First-principles data

According to PBEsol, Hf1 N2 Zr1 (Pmmn, no. 59) has a density of states within about 0.2 eV of the Fermi energy of 0.307 states/eV per atom, a G_VRH of 168.2 GPa, a VRH-averaged elastic modulus E of 419.3 GPa, an isotropic Poisson ratio (VRH) of 0.247, a longitudinal wave velocity of the polycrystalline aggregate of 6.852 km s⁻¹ and a transverse elastic wave velocity in the polycrystal of 3.974 km s⁻¹.
According to HSE06, N2 Se1 Te1 Zr4 (P-6m2, no. 187) has a density of states within about 0.2 eV of the Fermi energy of 0.319 states/eV per atom.
According to HSE06, Hf2 In1 Nb2 (I4/mmm, no. 139) has a density of states within about 0.2 eV of the Fermi energy of 0.710 states/eV per atom.
According to LDA+SOC, Al2 Zr1 (P6/mmm, no. 191) has a density of states within about 0.2 eV of the Fermi energy of 0.403 states/eV per atom.
According to r2SCAN, CsCl-type LuPd (Pm-3m, no. 221) has a density of states within about 0.2 eV of the Fermi energy of 0.512 states/eV per atom and a mean carrier speed at the Fermi energy of 8.526 10⁵ m/s.
According to HSE06, C1 Hf1 N1 Nb1 (P4/mmm, no. 123) has a density of states within about 0.2 eV of the Fermi energy of 0.289 states/eV per atom and a mean carrier speed at the Fermi energy of 9.803 10⁵ m/s.
According to PBEsol+SOC, Ca2 La1 Ni1 Sr1 (P4/mmm, no. 123) has a density of states within about 0.2 eV of the Fermi energy of 0.800 states/eV per atom.
At the LDA level, YScRuAg (P4mm) shows a density of states within about 0.2 eV of the Fermi energy of 0.608 states/eV per atom and a mean carrier speed at the Fermi energy of 4.487 10⁵ m/s.
According to PBEsol, Au1 Ga1 Sc1 Ti1 (P4mm, no. 99) (at the lattice parameters of ScTiIrGa) has a density of states within about 0.2 eV of the Fermi energy of 0.882 states/eV per atom, a mean carrier speed at the Fermi energy of 2.929 10⁵ m/s, a ħω_p (directional average) of 3.962 eV, an ab-plane unscreened plasma frequency of 4.267 eV, a Drude ħω_p (c-axis component) of 3.268 eV and an orientation-averaged ρλ product of 11.41 10⁻¹⁶ Ω m².
According to PBEsol, Ge1 V1 W1 (I4mm, no. 107) has a density of states within about 0.2 eV of the Fermi energy of 0.955 states/eV per atom, a mean carrier speed at the Fermi energy of 3.219 10⁵ m/s, a G_VRH of 89.48 GPa, a VRH-averaged elastic modulus E of 236.8 GPa, an elastic tensor component C11 of 324.5 GPa and an elastic tensor component C12 of 166.6 GPa.
At the rev-vdW-DF2 level, Ag1 B1 (I4/mmm, no. 139) shows a density of states within about 0.2 eV of the Fermi energy of 0.277 states/eV per atom and a mean carrier speed at the Fermi energy of 8.433 10⁵ m/s.
At the mBEEF level, WC-type HfS (P-6m2) (-1.2% biaxial strain in the (11-20) plane) shows a density of states within about 0.2 eV of the Fermi energy of 0.063 states/eV per atom, an E_strain of 4.486 meV atom⁻¹ and a mean in-plane stress (negative in compression) of -3.608 GPa.
At the r2SCAN level, Mo1 N1 (P63/mmc, no. 194) (under biaxial strain of +1.2% in the (10-10) plane) shows a density of states within about 0.2 eV of the Fermi energy of 0.363 states/eV per atom, an E_strain of 6.898 meV atom⁻¹ and a mean in-plane stress (negative in compression) of 9.057 GPa.
According to BEEF-vdW, Ru1 Ti3 (P4/mmm, no. 123) has a density of states within about 0.2 eV of the Fermi energy of 1.327 states/eV per atom, a mean carrier speed at the Fermi energy of 2.765 10⁵ m/s, a ħω_p (directional average) of 4.535 eV, an ab-plane unscreened plasma frequency of 4.847 eV, a Drude ħω_p (c-axis component) of 3.835 eV and an orientation-averaged ρλ product of 8.098 10⁻¹⁶ Ω m².
According to PBEsol, Mg1 Sb2 Sn2 (Cmc21, no. 36) has a density of states within about 0.2 eV of the Fermi energy of 0.262 states/eV per atom, a G_VRH of 13.95 GPa, a VRH-averaged elastic modulus E of 37.07 GPa, an isotropic Poisson ratio (VRH) of 0.329, a longitudinal wave velocity of the polycrystalline aggregate of 2.991 km s⁻¹ and a transverse elastic wave velocity in the polycrystal of 1.511 km s⁻¹.
At the BEEF-vdW level, Cu2GeSiAs4 (I-42m) shows a density of states within about 0.2 eV of the Fermi energy of 0.339 states/eV per atom.
According to OFR2, C1 Ta1 Ti2 (P63/mmc, no. 194) (at the lattice parameters of TaMo2C) has a density of states within about 0.2 eV of the Fermi energy of 0.854 states/eV per atom.
According to HISS, Au3 Bi1 S4 (I-42m, no. 121) has a density of states within about 0.2 eV of the Fermi energy of 0.256 states/eV per atom.
According to vdW-DF3-opt2, Ge3 S3 Se2 Te1 (P3m1, no. 156) has a density of states within about 0.2 eV of the Fermi energy of 0.308 states/eV per atom.
According to vdW-DF3-opt2, Hf1 Ni1 Si3 Ti1 (Amm2, no. 38) has a density of states within about 0.2 eV of the Fermi energy of 0.718 states/eV per atom.
At the AM05 level, Ru2 Si3 (P63/mmc, no. 194) shows a density of states within about 0.2 eV of the Fermi energy of 0.525 states/eV per atom.
According to LDA, Ca2 Pd1 (I4/mmm, no. 139) (remark: doubtful) has a density of states within about 0.2 eV of the Fermi energy of 0.607 states/eV per atom.
At the HSE06 level, Au1 Pt2 Ti3 (P4/mmm, no. 123) (at the lattice parameters of Sc3Pt2Au) shows a density of states within about 0.2 eV of the Fermi energy of 0.414 states/eV per atom, a spin polarization near the Fermi level of -15.94 % and a largest on-site spin moment of 1.393 μ_B.
According to AM05, Cu4 Ru1 Ta1 (F-43m, no. 216) has a density of states within about 0.2 eV of the Fermi energy of 0.627 states/eV per atom.